Within r2SCAN, a Zn atom (bonded to 4 O at 1.87 to 2.19 Å) (the higher in coupling of 2 such) in amorphous InGaZnO4 (defect-free, quenched sample 2) (remark: such values missed their lab check; a learned potential made the glass) is found to have a ⁶⁷Zn C_Q of 33.4 MHz and a quadrupole asymmetry parameter η of 0.60. Within LAK on r²SCAN geometries, a Zn atom (bonded to 4 O; 3.18 Å from the defect) at interstitial H (charge -1; as H on metal; nearest metals Ga at 1.6 Å, In at 2.2 Å, Zn at 3.2 Å, Zn at 3.3 Å and Zn at 3.3 Å) in In-Ga-Zn oxide (amorphous, 3:1:2 metal atomic ratio) (remark: such values missed their lab check; a learned potential made the glass; usually not the lowest form at this charge) is found to have a ⁶⁷Zn C_Q of -7.4 MHz. A Zn atom (bonded to 4 O; 4.00 Å from the defect) at an O vacancy holding one H (charge -1; as H on metal; the missing O was bonded to 2 In and 2 Zn; nearest metals Zn at 1.5 Å, Zn at 2.1 Å, In at 2.5 Å, In at 2.5 Å and In at 2.9 Å) in amorphous In-Ga-Zn oxide (In:Ga:Zn = 2:1:1) was studied in HSE06 on r²SCAN geometries (remark: such values missed their lab check; a learned potential made the glass; it may ionize in a larger cell; metals trap two of the electrons, and in HSE06 such forms are almost never as stable as charge +1; includes a lasting rearrangement of the glass), where its ⁶⁷Zn C_Q equals -18.0 MHz. Within LAK on r²SCAN geometries, a Zn atom (bonded to 4 O at 1.95 to 2.09 Å) in indium zinc oxide (amorphous, 1 In per 3 Zn) (defect-free, melt-quenched sample 1) (remark: such values missed their lab check; a learned potential made the glass) is found to have a ⁶⁷Zn C_Q of 22.5 MHz.